Relaxed structures from a DFT study of these cases:
- an N dangling bond (backed by two Si) with added F near the interface of Si3N4 on the polar faces of GaN
- an N dangling bond (backed by two Si) near the interface of Si3N4 on the polar faces of GaN

They can include metastable forms and reference structures, such as a clean host or a free molecule. Learned potentials proposed many of the starting structures, and made any amorphous part.

A periodic cell (FGa75H20N146Si50), relaxed in HSE06:
292
Lattice="11.4786 0 0 -0.4415 11.4701 0 -0.2932 -0.2245 23.9293" pbc="T T T"
H 7.245 10.287 0.022
N 10.163 1.234 0.442
N 0.031 6.631 0.541
N 9.186 4.407 0.686
N 6.996 1.965 0.813
N 3.84 2.715 0.839
N 0.764 3.567 0.834
N 6.133 4.981 0.768
N 2.167 8.855 0.835
N 10.539 9.634 0.788
N 4.305 11.087 0.776
N 1.687 0.431 0.855
N 3.058 5.776 0.882
N 8.306 7.356 0.93
N 5.267 8.076 0.9
N 7.418 10.399 1.008
Ga 8.74 2.499 1.253
Ga 9.232 10.97 1.315
Ga 6.532 0.268 1.446
Ga 0.405 1.681 1.358
Ga 5.693 3.171 1.41
Ga 10.953 4.875 1.416
Ga 4.753 6.26 1.422
Ga 1.782 7.027 1.369
Ga 10.135 7.839 1.353
Ga 0.842 10.181 1.391
Ga 3.377 0.901 1.452
Ga 2.584 4.083 1.468
Ga 7.847 5.561 1.462
Ga 3.918 9.335 1.492
Ga 7 8.612 1.564
N 0.354 1.738 3.335
N 8.798 2.502 3.269
N 10.967 4.828 3.336
N 10.106 7.839 3.313
N 9.219 10.933 3.295
N 6.534 0.19 3.398
N 3.477 0.943 3.402
N 5.654 3.257 3.369
N 2.569 3.996 3.408
N 7.875 5.545 3.381
N 4.815 6.311 3.39
N 1.69 7.083 3.353
N 3.91 9.357 3.41
N 0.815 10.116 3.362
N 7.003 8.606 3.466
Ga 1.682 0.445 3.981
Ga 10.091 1.231 3.988
Ga 7.011 1.99 3.954
Ga 3.901 2.73 4.027
Ga 0.802 3.504 3.997
Ga 9.212 4.264 3.982
Ga 6.103 5.024 4.023
Ga 3.023 5.799 3.985
Ga -0.053 6.594 4.02
Ga 8.351 7.329 4.02
Ga 2.123 8.854 4.02
Ga 10.53 9.64 3.973
Ga 7.455 10.421 4.005
Ga 5.229 8.077 4.06
Ga 4.345 11.15 4.052
N 10.089 1.213 5.95
N 7.003 1.978 5.925
N 9.215 4.268 5.932
N 10.526 9.634 5.93
N 1.688 0.446 5.953
N 3.9 2.736 5.975
N 0.806 3.501 5.951
N 6.114 5.024 5.964
N 3.019 5.793 5.95
N -0.068 6.57 5.966
N 8.342 7.335 5.96
N 5.225 8.084 5.993
N 2.131 8.86 5.966
N 7.452 10.403 5.955
N 4.345 11.146 5.993
Ga 6.56 0.199 6.595
Ga 3.45 0.955 6.608
Ga 0.378 1.72 6.613
Ga 8.758 2.485 6.576
Ga 5.671 3.234 6.59
Ga 2.572 4.011 6.603
Ga 10.98 4.775 6.597
Ga 7.883 5.544 6.566
Ga 4.78 6.288 6.602
Ga 1.711 7.073 6.597
Ga 10.103 7.866 6.603
Ga 7.002 8.615 6.578
Ga 3.893 9.36 6.611
Ga 0.808 10.136 6.607
Ga 9.213 10.898 6.602
N 8.749 2.492 8.524
N 5.663 3.227 8.541
N 7.877 5.554 8.503
N 1.714 7.07 8.539
N 6.993 8.615 8.522
N 3.889 9.342 8.55
N 6.551 0.182 8.556
N 3.458 0.955 8.557
N 0.385 1.706 8.581
N 2.566 4 8.565
N 10.993 4.769 8.551
N 4.781 6.274 8.55
N 10.109 7.886 8.553
N 0.815 10.124 8.571
N 9.211 10.89 8.558
Ga 9.202 4.288 9.128
Ga -0.056 6.581 9.145
Ga 8.332 7.344 9.121
Ga 5.23 8.068 9.141
Ga 1.719 0.419 9.239
Ga 10.072 1.215 9.166
Ga 6.989 1.968 9.183
Ga 3.894 2.736 9.212
Ga 6.125 5.005 9.157
Ga 3.006 5.78 9.206
Ga 2.13 8.843 9.22
Ga 7.443 10.386 9.19
Ga 4.323 11.127 9.171
Ga 0.826 3.479 9.256
Ga 10.546 9.667 9.275
N 8.341 7.367 11.036
N 10.024 1.233 11.091
N 9.193 4.33 11.054
N 6.138 4.972 11.11
N -0.064 6.603 11.068
N 5.241 8.028 11.078
N 4.292 11.072 11.106
N 1.757 0.386 11.188
N 6.984 1.952 11.152
N 3.893 2.743 11.168
N 2.992 5.773 11.155
N 2.14 8.812 11.178
N 7.431 10.382 11.162
N 0.809 3.452 11.271
N 10.554 9.728 11.303
Ga 6.479 0.146 11.718
Ga 8.764 2.555 11.69
Ga 10.96 4.829 11.661
Ga 7.868 5.615 11.712
Ga 4.789 6.234 11.706
Ga 10.09 7.884 11.727
Ga 6.994 8.576 11.703
Ga 3.925 9.265 11.74
Ga 3.493 0.94 11.841
Ga 0.336 1.576 11.818
Ga 5.66 3.205 11.768
Ga 1.669 7.036 11.821
Ga 2.589 4.015 11.931
Ga 9.137 10.996 11.863
Ga 0.925 10.104 11.999
H 0.106 0.806 13.19
H 3.71 1.091 13.426
N 8.917 2.951 13.547
N 6.104 0.016 13.555
N 10.785 5.206 13.599
N 8.084 5.775 13.628
N 5.017 6.09 13.603
N 9.986 7.823 13.628
N 6.975 8.275 13.596
N 1.389 7.131 13.747
N 4.051 8.669 13.742
N 2.947 4.278 13.812
N 9.016 0.001 13.94
N 5.572 3.125 13.875
H 0.003 4.594 14.009
N 1.563 9.816 13.958
F 0.375 2.723 14.077
H 6.546 3.374 14.08
Si 9.141 4.567 14.079
Si 8.393 7.416 14.148
H 4.259 9.605 14.119
Si 5.489 7.602 14.194
Si -0.232 6.848 14.267
Si 4.56 4.643 14.361
Si 2.374 8.341 14.483
H 9.324 10.984 14.479
Si 5.614 1.338 14.594
Si 6.956 11.178 14.626
Si 8.836 1.712 14.706
Si 0.894 10.619 15.24
N 7.262 1.373 15.296
N 0.57 3.469 15.269
Si 2.234 3.929 15.306
N 1.536 0.819 15.525
N 10.674 10.674 15.674
N 9.166 4.338 15.754
N 4.665 0.47 15.912
N 10.099 1.858 15.908
N 3.392 2.741 15.863
N 5.688 7.647 15.907
N 8.463 7.854 15.858
N 6.586 10.173 15.931
N -0.396 6.79 16.017
N 4.697 4.836 16.095
Si 10.549 3.475 16.223
N 2.801 8.041 16.175
Si -0.087 0.83 16.272
Si 3.033 1.18 16.293
H 9.009 5.145 16.342
N 1.954 5.255 16.437
Si 7.033 8.587 16.439
Si 9.802 7.592 16.901
Si 4.374 7.935 16.903
N 1.285 10.034 16.885
Si 5.274 10.868 16.922
Si 4.551 3.346 16.998
H 6.424 2.046 17.068
Si 3.456 5.4 17.229
Si 0.488 5.766 17.16
Si -0.364 10.217 17.29
N 4.242 9.583 17.523
N 11.057 4.231 17.631
Si 2.506 9.172 17.592
N 5.705 2.359 17.725
N 2.6 1.363 17.937
H 6.814 6.052 17.851
N 10.303 8.929 17.931
N -0.141 0.334 17.999
N 9.401 6.444 18.098
N 4.074 6.708 18.112
N 6.847 0.122 18.176
N 3.518 4.006 18.218
N 7.083 8.771 18.154
H 2.036 0.631 18.339
N 0.602 6.759 18.591
H 8.719 2.163 18.743
Si 7.933 6.002 18.806
Si 7.372 10.365 18.876
Si 2.685 2.734 18.95
N 9.655 2.222 19.127
Si 10.062 3.902 19.077
Si 5.91 1.282 19.158
N 2.112 8.854 19.33
Si 10.371 0.695 19.418
N 8.361 4.439 19.355
Si 10.57 6.526 19.382
N 8.982 10.683 19.494
Si 10.113 9.309 19.633
Si 6.506 8.132 19.721
Si 4.282 6.288 19.834
Si 1.605 7.276 19.938
N 4.986 -0.06 19.956
N 1.308 3.041 19.97
N 3.824 2.296 20.131
N 10.938 4.993 20.087
N 5.43 4.911 20.188
N 2.567 5.871 20.271
N 7.5 6.868 20.255
N 9.897 7.788 20.32
N 4.9 7.934 20.276
N 6.646 9.761 20.317
N 6.405 2.489 20.368
Si 7.111 4.058 20.448
N 2.145 0.327 20.505
Si 1.134 4.668 20.619
N -0.021 9.899 20.581
Si 1.723 10.071 20.571
Si 3.779 0.733 20.805
Si 4.902 3.369 20.765
Si 4.788 9.748 20.801
N 10.997 0.941 21.137
Si 1.137 1.608 21.054
H -0.379 10.71 21.099
N 0.697 7.369 21.55
Si 8.695 7.382 21.473
H 0.151 8.228 21.5
N 3.146 9.895 21.663
Si 7.267 10.1 21.915
N 8.374 0.287 22.149
N 7.366 4.309 22.182
N 0.779 4.835 22.326
N 8.203 8.751 22.325
N 4.522 3.635 22.421
N 9.547 6.033 22.362
N 5.535 10.154 22.399
H 7.573 0.828 22.489
N 4.078 0.94 22.479
Si 9.812 1.261 22.506
N 1.68 2.307 22.538
N 10.126 3.038 22.524
H 5.49 6.119 22.573
Si -0.166 6.238 22.646
Si 8.973 4.401 22.842
Si 5.788 4.723 22.949
Si 3.43 2.407 23.048
Si 0.383 3.356 23.043
Si 4.057 10.83 22.957
H 1.929 8.629 23.745
H 10.174 9.392 23.699
H 7.962 7.285 23.85
H 5.014 7.9 23.812

A periodic cell (FGa75H20N146Si50, charge -1, net moment 1 μB), relaxed in HSE06:
292
Lattice="11.4786 0 0 -0.4415 11.4701 0 -0.2932 -0.2245 23.9293" pbc="T T T"
H 7.26 10.297 0.019
N 10.166 1.24 0.441
N 0.032 6.638 0.54
N 9.185 4.413 0.684
N 6.999 1.971 0.809
N 3.842 2.721 0.839
N 0.766 3.574 0.835
N 6.135 4.987 0.767
N 2.175 8.863 0.829
N 10.545 9.642 0.784
N 4.308 11.095 0.775
N 1.694 0.438 0.854
N 3.064 5.782 0.878
N 8.309 7.363 0.927
N 5.271 8.084 0.896
N 7.424 10.408 1.006
Ga 8.743 2.505 1.252
Ga 10.139 7.846 1.349
Ga 9.238 10.978 1.315
Ga 6.536 0.275 1.445
Ga 0.41 1.687 1.355
Ga 5.696 3.177 1.41
Ga 10.954 4.882 1.413
Ga 4.759 6.268 1.421
Ga 1.788 7.035 1.36
Ga 0.849 10.187 1.388
Ga 3.383 0.907 1.453
Ga 2.588 4.09 1.467
Ga 7.849 5.568 1.459
Ga 3.925 9.344 1.492
Ga 7.005 8.621 1.559
N 0.366 1.745 3.33
N 8.806 2.507 3.265
N 10.975 4.833 3.33
N 1.704 7.092 3.342
N 10.114 7.847 3.308
N 9.23 10.941 3.292
N 6.544 0.197 3.396
N 3.49 0.949 3.401
N 5.665 3.263 3.368
N 2.582 4.004 3.407
N 7.883 5.551 3.375
N 4.827 6.321 3.387
N 3.923 9.367 3.409
N 0.827 10.124 3.358
N 7.011 8.616 3.459
Ga 1.696 0.454 3.98
Ga 10.103 1.24 3.987
Ga 7.022 1.995 3.961
Ga 3.913 2.734 4.029
Ga 0.813 3.511 3.995
Ga 9.219 4.269 3.978
Ga 6.112 5.031 4.025
Ga 3.035 5.811 3.982
Ga -0.038 6.602 4.006
Ga 8.357 7.336 4.015
Ga 2.137 8.862 4.018
Ga 10.542 9.648 3.972
Ga 7.466 10.429 4.007
Ga 5.242 8.087 4.065
Ga 4.358 11.159 4.062
N 1.708 0.459 5.945
N 10.108 1.224 5.943
N 7.021 1.981 5.929
N 0.826 3.51 5.945
N 9.225 4.272 5.923
N 3.04 5.809 5.943
N -0.044 6.575 5.943
N 8.347 7.339 5.948
N 10.544 9.641 5.924
N 3.919 2.739 5.974
N 6.127 5.029 5.962
N 5.245 8.098 5.996
N 2.153 8.87 5.959
N 7.468 10.412 5.951
N 4.364 11.157 6.002
Ga 6.582 0.202 6.617
Ga 3.465 0.961 6.626
Ga 0.397 1.727 6.615
Ga 8.777 2.489 6.586
Ga 5.69 3.239 6.598
Ga 2.597 4.026 6.592
Ga 10.99 4.786 6.58
Ga 7.897 5.548 6.568
Ga 4.801 6.302 6.608
Ga 1.727 7.086 6.596
Ga 10.115 7.86 6.575
Ga 7.022 8.629 6.592
Ga 3.91 9.37 6.626
Ga 0.833 10.149 6.601
Ga 9.23 10.909 6.602
N 8.774 2.489 8.53
N 5.687 3.229 8.545
N 2.608 4.025 8.54
N 11.001 4.781 8.521
N 7.894 5.55 8.5
N 1.732 7.089 8.535
N 10.119 7.857 8.5
N 7.023 8.636 8.533
N 9.243 10.903 8.544
N 6.584 0.181 8.576
N 3.473 0.959 8.577
N 0.413 1.725 8.58
N 4.811 6.293 8.551
N 3.911 9.355 8.561
N 0.851 10.145 8.55
Ga 9.222 4.286 9.139
Ga -0.039 6.583 9.136
Ga 8.35 7.343 9.12
Ga 10.105 1.218 9.187
Ga 7.014 1.97 9.204
Ga 3.914 2.747 9.218
Ga 0.858 3.525 9.204
Ga 6.144 5.011 9.165
Ga 3.033 5.805 9.205
Ga 5.259 8.089 9.158
Ga 2.145 8.864 9.243
Ga 10.574 9.629 9.207
Ga 7.501 10.401 9.246
Ga 4.352 11.137 9.197
Ga 1.727 0.429 9.271
N 8.345 7.353 11.03
N 10.098 1.261 11.114
N 9.214 4.319 11.063
N 6.152 4.978 11.111
N 3.028 5.814 11.148
N -0.038 6.587 11.054
N 5.272 8.062 11.092
N 10.604 9.604 11.121
N 4.327 11.092 11.131
N 7.01 1.955 11.164
N 3.91 2.755 11.169
N 0.869 3.556 11.167
N 2.143 8.855 11.198
N 7.547 10.412 11.222
N 1.736 0.435 11.257
Ga 0.388 1.744 11.725
Ga 8.792 2.537 11.73
Ga 10.981 4.834 11.664
Ga 7.886 5.608 11.72
Ga 4.821 6.26 11.709
Ga 10.107 7.855 11.693
Ga 7.04 8.609 11.718
Ga 6.548 0.142 11.761
Ga 5.681 3.21 11.779
Ga 1.682 7.065 11.815
Ga 3.931 9.284 11.76
Ga 3.515 0.953 11.86
Ga 2.616 4.056 11.91
Ga 9.399 10.976 11.949
Ga 0.829 10.128 12.042
H 10.72 11.086 13.023
H 3.758 1.135 13.455
F 0.229 2.082 13.474
N 6.077 0.035 13.581
N 8.839 2.957 13.582
N 10.803 5.141 13.61
N 8.089 5.777 13.634
N 5.007 6.094 13.608
N 10.006 7.784 13.606
N 6.981 8.264 13.603
N 1.4 7.115 13.744
N 2.929 4.266 13.801
N 4.055 8.669 13.756
N 5.55 3.146 13.859
H -0.032 4.454 14.024
N 1.566 9.801 13.982
N 8.924 0.069 14.079
H 6.523 3.377 14.087
Si 9.131 4.558 14.093
Si 8.406 7.415 14.145
H 4.259 9.604 14.139
Si 5.492 7.601 14.2
Si -0.218 6.804 14.262
Si 4.538 4.644 14.356
Si 2.372 8.334 14.488
H 9.256 11.031 14.54
Si 5.538 1.356 14.595
Si 6.9 11.232 14.695
Si 8.764 1.737 14.77
Si 0.869 10.612 15.242
Si 2.185 3.869 15.27
N 7.159 1.429 15.357
N 0.554 3.46 15.418
N 1.517 0.816 15.518
N 10.656 10.681 15.695
N 3.387 2.722 15.849
N 9.157 4.351 15.77
N 4.617 0.444 15.929
N 5.683 7.642 15.917
N 8.467 7.878 15.854
N 10.045 1.869 15.959
N -0.404 6.784 16.017
N 6.537 10.174 15.954
N 4.684 4.829 16.092
Si -0.108 0.855 16.249
Si 10.536 3.476 16.246
N 2.791 8.037 16.184
Si 3.004 1.167 16.3
H 8.998 5.16 16.352
N 1.935 5.252 16.407
Si 7.024 8.594 16.437
Si 9.803 7.606 16.898
Si 4.363 7.928 16.91
N 1.276 10.046 16.899
Si 5.235 10.862 16.938
Si 4.528 3.339 16.992
H 6.378 2.029 17.05
Si 3.431 5.391 17.207
Si 0.471 5.748 17.158
Si -0.373 10.243 17.302
Si 2.489 9.168 17.595
N 4.225 9.568 17.551
N 5.676 2.351 17.729
N 11.006 4.256 17.668
N 2.57 1.367 17.944
H 6.793 6.065 17.862
N 10.307 8.939 17.938
N -0.151 0.357 18.007
N 9.382 6.47 18.102
N 4.054 6.694 18.108
N 6.832 0.121 18.185
N 3.491 4.004 18.209
N 7.082 8.771 18.157
H 1.967 0.653 18.323
N 0.593 6.751 18.593
H 8.731 2.166 18.687
Si 7.92 6.017 18.808
Si 2.659 2.739 18.947
Si 7.363 10.367 18.876
Si 10.039 3.911 19.099
Si 5.904 1.285 19.154
N 9.625 2.229 19.163
N 2.095 8.853 19.338
Si 10.358 0.704 19.419
N 8.341 4.453 19.359
Si 10.557 6.532 19.378
N 8.972 10.688 19.501
Si 10.106 9.314 19.634
Si 6.494 8.136 19.72
Si 4.264 6.289 19.825
Si 1.591 7.276 19.938
N 4.972 -0.05 19.96
N 1.283 3.047 19.973
N 3.789 2.312 20.145
N 10.915 5.007 20.111
N 5.415 4.917 20.19
N 2.553 5.872 20.278
N 7.488 6.876 20.264
N 9.891 7.794 20.325
N 4.887 7.936 20.271
N 6.634 9.764 20.317
N 6.383 2.496 20.368
Si 7.093 4.064 20.446
N 2.133 0.329 20.515
Si 1.117 4.675 20.619
N -0.032 9.903 20.593
Si 1.711 10.073 20.575
Si 3.765 0.744 20.804
Si 4.883 3.376 20.763
Si 4.777 9.753 20.798
N 10.987 0.946 21.144
Si 1.126 1.613 21.055
H -0.389 10.717 21.106
Si 8.687 7.391 21.473
H 0.144 8.234 21.505
N 0.69 7.375 21.557
N 3.137 9.897 21.668
Si 7.258 10.106 21.912
N 8.366 0.292 22.155
N 7.358 4.312 22.182
N 0.772 4.841 22.331
N 8.195 8.759 22.328
N 4.515 3.641 22.424
N 9.536 6.043 22.371
N 5.528 10.158 22.398
H 7.566 0.834 22.498
N 4.07 0.945 22.48
Si 9.806 1.268 22.503
N 1.673 2.313 22.54
N 10.12 3.045 22.526
H 5.483 6.125 22.577
Si -0.174 6.245 22.643
Si 8.966 4.408 22.84
Si 5.783 4.727 22.947
Si 3.425 2.412 23.047
Si 0.378 3.362 23.044
Si 4.051 10.835 22.954
H 1.939 8.641 23.739
H 10.181 9.401 23.695
H 7.967 7.293 23.848
H 5.017 7.909 23.808

A periodic cell (FGa75H20N146Si50, charge -2), relaxed in HSE06:
292
Lattice="11.4786 0 0 -0.4415 11.4701 0 -0.2932 -0.2245 23.9293" pbc="T T T"
H 7.258 10.294 0.015
N 10.17 1.244 0.439
N 0.035 6.639 0.541
N 9.189 4.416 0.683
N 7.003 1.972 0.811
N 3.845 2.723 0.839
N 0.77 3.578 0.834
N 6.14 4.988 0.768
N 2.179 8.861 0.824
N 10.548 9.641 0.779
N 4.311 11.096 0.773
N 1.697 0.438 0.855
N 3.069 5.78 0.88
N 8.312 7.362 0.925
N 5.274 8.082 0.892
N 7.427 10.407 1.002
Ga 8.749 2.506 1.246
Ga 0.413 1.689 1.348
Ga 10.142 7.844 1.344
Ga 9.241 10.98 1.306
Ga 6.538 0.275 1.44
Ga 3.388 0.909 1.447
Ga 5.699 3.178 1.405
Ga 10.957 4.883 1.409
Ga 4.764 6.265 1.419
Ga 1.79 7.032 1.355
Ga 0.852 10.185 1.381
Ga 2.591 4.088 1.466
Ga 7.853 5.566 1.458
Ga 3.929 9.345 1.485
Ga 7.008 8.62 1.553
N 0.369 1.74 3.325
N 8.809 2.501 3.262
N 10.979 4.826 3.328
N 1.708 7.084 3.338
N 10.117 7.839 3.303
N 9.233 10.935 3.285
N 6.546 0.192 3.392
N 3.494 0.944 3.397
N 5.667 3.257 3.366
N 2.585 3.997 3.406
N 7.886 5.544 3.374
N 4.831 6.314 3.386
N 3.928 9.361 3.403
N 0.832 10.117 3.352
N 7.014 8.609 3.453
Ga 1.7 0.449 3.973
Ga 10.106 1.234 3.983
Ga 7.025 1.989 3.957
Ga 3.916 2.728 4.03
Ga 0.816 3.505 3.994
Ga 9.223 4.263 3.978
Ga 6.115 5.023 4.025
Ga 3.039 5.802 3.982
Ga -0.034 6.592 4.003
Ga 8.359 7.328 4.01
Ga 2.142 8.853 4.011
Ga 10.545 9.641 3.964
Ga 7.468 10.423 4.001
Ga 5.245 8.08 4.062
Ga 4.361 11.153 4.058
N 1.713 0.449 5.937
N 10.111 1.212 5.938
N 7.022 1.97 5.925
N 0.829 3.496 5.943
N 9.23 4.26 5.921
N 3.044 5.793 5.941
N -0.039 6.557 5.937
N 8.348 7.325 5.941
N 2.161 8.853 5.949
N 10.548 9.626 5.913
N 7.469 10.4 5.944
N 3.922 2.728 5.975
N 6.13 5.016 5.961
N 5.249 8.084 5.991
N 4.367 11.145 5.997
Ga 6.585 0.191 6.618
Ga 3.469 0.949 6.629
Ga 0.4 1.715 6.616
Ga 8.778 2.478 6.584
Ga 5.692 3.226 6.605
Ga 2.598 4.011 6.601
Ga 10.995 4.769 6.587
Ga 7.9 5.533 6.571
Ga 4.804 6.288 6.609
Ga 1.731 7.07 6.594
Ga 10.119 7.841 6.564
Ga 7.026 8.616 6.59
Ga 3.916 9.358 6.624
Ga 0.842 10.135 6.585
Ga 9.233 10.895 6.594
N 8.773 2.473 8.521
N 5.687 3.213 8.549
N 2.604 4.004 8.549
N 11.007 4.755 8.526
N 7.897 5.531 8.499
N 4.812 6.274 8.549
N 1.738 7.067 8.529
N 10.123 7.826 8.482
N 7.027 8.618 8.527
N 0.868 10.124 8.523
N 9.247 10.878 8.53
N 6.587 0.168 8.573
N 3.478 0.942 8.577
N 0.415 1.705 8.576
N 3.92 9.34 8.556
Ga -0.034 6.559 9.139
Ga 8.355 7.324 9.118
Ga 10.101 1.197 9.177
Ga 7.018 1.956 9.218
Ga 3.915 2.73 9.233
Ga 0.858 3.499 9.232
Ga 9.225 4.265 9.151
Ga 6.146 4.995 9.175
Ga 3.036 5.784 9.214
Ga 5.264 8.069 9.159
Ga 2.154 8.841 9.234
Ga 10.592 9.599 9.169
Ga 7.501 10.384 9.243
Ga 4.359 11.122 9.207
Ga 1.728 0.403 9.264
N -0.029 6.558 11.049
N 8.352 7.336 11.024
N 10.083 1.222 11.089
N 9.214 4.293 11.067
N 6.153 4.964 11.117
N 5.277 8.04 11.087
N 10.647 9.562 11.062
N 4.336 11.076 11.138
N 1.729 0.39 11.237
N 7.011 1.944 11.171
N 3.905 2.734 11.177
N 0.863 3.513 11.208
N 3.031 5.786 11.15
N 2.167 8.82 11.182
N 7.54 10.393 11.216
Ga 0.372 1.696 11.719
Ga 10.977 4.814 11.694
Ga 7.891 5.591 11.731
Ga 4.82 6.242 11.724
Ga 10.12 7.838 11.69
Ga 7.042 8.587 11.717
Ga 6.551 0.139 11.792
Ga 8.801 2.507 11.765
Ga 5.676 3.195 11.795
Ga 1.688 7.035 11.822
Ga 3.944 9.268 11.761
Ga 3.5 0.929 11.871
Ga 9.394 10.91 11.888
Ga 2.615 4.036 11.957
Ga 0.858 10.073 12.006
H 10.46 10.822 13.08
H 3.663 1.109 13.451
F 0.083 1.63 13.46
N 6.064 0.088 13.608
N 8.832 2.977 13.599
N 10.791 5.156 13.598
N 8.074 5.791 13.637
N 5.005 6.105 13.62
N 10.005 7.793 13.597
N 6.977 8.275 13.599
N 1.396 7.129 13.738
N 4.053 8.685 13.748
N 2.922 4.3 13.826
N 5.533 3.162 13.861
N 1.547 9.816 13.964
H 6.507 3.395 14.09
H -0.065 4.431 14.098
Si 9.135 4.583 14.103
Si 8.406 7.428 14.142
H 4.257 9.619 14.133
N 8.882 0.148 14.151
Si 5.492 7.613 14.202
Si -0.225 6.795 14.256
Si 4.519 4.658 14.382
Si 2.363 8.351 14.483
H 9.238 11.081 14.507
Si 5.54 1.403 14.633
Si 6.885 11.295 14.737
Si 8.762 1.788 14.834
N 0.496 3.547 15.24
Si 0.867 10.635 15.239
Si 2.085 3.924 15.284
N 7.13 1.49 15.407
N 1.526 0.826 15.537
N 10.654 10.712 15.683
N 9.181 4.367 15.77
N 8.469 7.903 15.849
N 4.604 0.479 15.945
N 3.356 2.772 15.861
N 5.685 7.671 15.917
N 10.02 1.901 16.036
N -0.398 6.795 16.012
N 6.519 10.201 15.964
N 4.724 4.846 16.112
Si -0.116 0.895 16.224
Si 10.625 3.516 16.184
N 2.807 8.082 16.174
Si 2.993 1.214 16.307
H 9.012 5.16 16.369
N 1.989 5.318 16.437
Si 7.027 8.623 16.433
Si 9.811 7.617 16.887
Si 4.369 7.96 16.914
N 1.262 10.045 16.889
Si 5.221 10.889 16.948
Si 4.52 3.357 16.995
H 6.367 2.05 17.06
Si 0.489 5.734 17.14
Si 3.466 5.417 17.22
Si -0.383 10.269 17.287
Si 2.483 9.191 17.587
N 4.222 9.595 17.569
N 5.665 2.365 17.744
N 11.017 4.26 17.669
H 6.789 6.084 17.864
N 10.302 8.959 17.927
N -0.143 0.37 18.009
N 2.565 1.392 17.959
N 9.379 6.488 18.095
N 4.086 6.725 18.117
N 6.835 0.139 18.194
N 3.511 4.032 18.234
N 7.082 8.791 18.157
H 1.908 0.707 18.302
H 8.829 2.167 18.541
N 0.592 6.765 18.588
Si 7.922 6.031 18.802
Si 7.369 10.386 18.876
Si 2.663 2.767 18.953
Si 10.05 3.922 19.08
Si 5.913 1.303 19.156
N 9.62 2.238 19.177
N 2.096 8.87 19.337
Si 10.364 0.719 19.409
N 8.343 4.47 19.356
Si 10.558 6.541 19.364
N 8.976 10.7 19.505
Si 10.113 9.327 19.623
Si 6.497 8.154 19.715
Si 4.269 6.313 19.828
Si 1.587 7.291 19.925
N 4.978 -0.031 19.969
N 1.284 3.066 19.98
N 10.909 5.021 20.116
N 3.777 2.335 20.168
N 5.42 4.94 20.208
N 2.556 5.895 20.279
N 7.491 6.894 20.261
N 9.897 7.806 20.319
N 4.894 7.957 20.284
N 6.638 9.781 20.318
N 6.38 2.513 20.376
Si 7.099 4.077 20.441
N 2.136 0.341 20.525
Si 1.112 4.694 20.612
N -0.03 9.914 20.596
Si 1.713 10.086 20.573
Si 3.766 0.763 20.805
Si 4.884 3.396 20.764
Si 4.782 9.768 20.796
N 10.991 0.962 21.144
Si 1.13 1.629 21.052
H -0.388 10.73 21.103
Si 8.692 7.408 21.464
H 0.143 8.248 21.508
N 0.692 7.391 21.564
N 3.141 9.906 21.671
Si 7.263 10.119 21.909
N 8.37 0.305 22.157
N 7.365 4.321 22.183
N 0.776 4.854 22.331
N 8.201 8.773 22.33
N 4.52 3.654 22.431
N 9.536 6.058 22.376
N 5.535 10.171 22.402
H 7.568 0.848 22.491
N 4.074 0.954 22.485
Si 9.812 1.28 22.491
N 1.677 2.322 22.544
N 10.125 3.056 22.53
H 5.495 6.138 22.587
Si -0.173 6.256 22.635
Si 8.972 4.42 22.836
Si 5.791 4.736 22.944
Si 4.053 10.843 22.948
Si 3.428 2.422 23.043
Si 0.384 3.374 23.04
H 1.942 8.637 23.733
H 10.18 9.398 23.69
H 7.971 7.286 23.844
H 5.02 7.906 23.804
